Calculated properties

a-InGaZnO₄ model prepared by cooling at 270 K/ps, Zn atom (bonded to 4 O at 1.94 to 2.03 Å), defect-free, quenched sample 7 | HSE06 on r2SCAN geometries (remark: such values missed their lab check; a learned potential made the glass) | quadrupole coupling C_Q of ⁶⁷Zn: 27.4 MHz